DFT results

AM05 gives Sr2N2H (C2/c, no. 15) an average volume per atom of 18 Å3/atom. HSE06 hybrid DFT predicts that ZnNaRb2F6 (Fm-3m, no. 225) has an average volume per atom of 15 Å3/atom.